Simulation summary

Crystal & Symmetry & Functional & Remark & DOS near EF (about ±0.2 eV) [states/eV per atom] & Spin polarization P close to the Fermi level [%] \\
\hline
tetragonal MnLiAs & P4/nmm, #129 & DFT-HSE06 & not the ground state & 0.282 & -0.76 \\